DFT (PBEsol) run on BaMgZn2 (R3m) finished: elastic stiffness constant C13 = 18.06 GPa, elastic stiffness constant C33 = 41.60 GPa, elastic stiffness constant C44 = 9.91 GPa, ν_VRH = 0.285, longitudinal sound velocity vl (polycrystalline) = 3.415 km s⁻¹, transverse wave speed cT in a polycrystalline solid = 1.872 km s⁻¹
vdW-DF-cx run on Sr₂TeI₂ (R-3m, no. 166) finished: elastic stiffness constant C13 = 14.27 GPa, elastic stiffness constant C33 = 26.62 GPa, elastic stiffness constant C44 = 12.04 GPa, ν_VRH = 0.280
vdW-DF-C09 run on CsPbSb (P6₃mc, no. 186) finished: elastic stiffness constant C13 = 15.21 GPa, elastic stiffness constant C33 = 35.29 GPa, elastic stiffness constant C44 = 15.51 GPa, ν_VRH = 0.284, longitudinal sound velocity vl (polycrystalline) = 2.494 km s⁻¹, transverse wave speed cT in a polycrystalline solid = 1.371 km s⁻¹
DFT (r2SCAN) run on rutile VO₂ (P4₂/mnm, no. 136) finished: elastic stiffness constant C13 = 154.2 GPa, elastic stiffness constant C33 = 486.4 GPa, elastic stiffness constant C44 = 131.4 GPa, largest local magnetic moment (spin contribution) = 1.118 μB, ν_VRH = 0.286
DFT (r2SCAN) run on CrIr (P4/mmm, no. 123) (remark: doubtful: a missing or small moment may come from starting with too little spin, or none) finished: elastic stiffness constant C13 = 234.2 GPa, elastic stiffness constant C33 = 519.4 GPa, elastic stiffness constant C44 = 233.4 GPa
DFT (PBEsol) run on Cs2SnCl2At2 (I4/mmm) finished: elastic stiffness constant C13 = 4.50 GPa, elastic stiffness constant C33 = 25.08 GPa, elastic stiffness constant C44 = 0.52 GPa, ν_VRH = 0.369
DFT (r2SCAN) run on MgAl₂SiO₆ (R-3, no. 148) finished: elastic stiffness constant C13 = 75.51 GPa, elastic stiffness constant C33 = 467.2 GPa, elastic stiffness constant C44 = 114.3 GPa, ν_VRH = 0.218, longitudinal sound velocity vl (polycrystalline) = 10.41 km s⁻¹, transverse wave speed cT in a polycrystalline solid = 6.249 km s⁻¹
DFT (PBEsol) run on Li₂SiSeO₆ (R3, no. 146), on the lattice of Li2SiTeO6 finished: elastic stiffness constant C13 = -2.96 GPa, elastic stiffness constant C33 = 77.92 GPa, elastic stiffness constant C44 = 14.54 GPa, ν_VRH = 0.230
DFT (PBEsol) run on Ni5Cu (P-6m2) finished: elastic stiffness constant C13 = 130.9 GPa, elastic stiffness constant C33 = 384.7 GPa, elastic stiffness constant C44 = 62.48 GPa, largest local magnetic moment (spin contribution) = 0.672 μB, ν_VRH = 0.326, longitudinal sound velocity vl (polycrystalline) = 5.938 km s⁻¹
DFT (PBEsol) run on BeMg3S4 (I-42m) finished: elastic stiffness constant C13 = 56.84 GPa, elastic stiffness constant C33 = 82.98 GPa, elastic stiffness constant C44 = 34.89 GPa, ν_VRH = 0.336, longitudinal sound velocity vl (polycrystalline) = 6.767 km s⁻¹, transverse wave speed cT in a polycrystalline solid = 3.366 km s⁻¹
DFT (PBEsol) run on TaCu2 (I4/mmm) finished: elastic stiffness constant C13 = 166.7 GPa, elastic stiffness constant C33 = 205.7 GPa, elastic stiffness constant C44 = 116.2 GPa, ν_VRH = 0.361, longitudinal sound velocity vl (polycrystalline) = 4.526 km s⁻¹, transverse wave speed cT in a polycrystalline solid = 2.110 km s⁻¹
hybrid DFT (HSE06) run on PbSrSTe (R3m, no. 160) finished: elastic stiffness constant C13 = 30.86 GPa, elastic stiffness constant C33 = 65.70 GPa, elastic stiffness constant C44 = 32.93 GPa, ν_VRH = 0.263, longitudinal sound velocity vl (polycrystalline) = 3.542 km s⁻¹, transverse wave speed cT in a polycrystalline solid = 2.010 km s⁻¹